First-principles data

ωB97M-V/SMD//B3LYP-D4 predicts that Si-H bond cleavage in SiH(GeH₃)F-H (SiGe cluster model) by aqueous OH⁻ (extra explicit waters: 3, etchant: 1 M, mechanism: associative) (remark: this method missed its lab check; no saddle was found, so a constrained structure stands in for it; in ωB97M-V/SMD it lies below a neighboring minimum, so is no barrier from that side) has a Gibbs energy of the first transition state relative to the separated reactants (Si-O forms and H transfer, 25 °C) of 30.3 kJ/mol.
PBE0-D3(BJ)/SMD//B3LYP-D4 gives the cleavage of the Si–H bond in the silicon cluster model SiH(SiH₃)₂–H by HF in aqueous solution (extra explicit waters: 3, etchant: 1 M, mechanism: associative) (remark: this method missed its lab check; in ωB97M-V/SMD it lies below a neighboring minimum, so is no barrier from that side) a Gibbs energy of the second transition state relative to the separated reactants (Si-H breaks and H transfer, 25 °C) of 76.0 kJ/mol.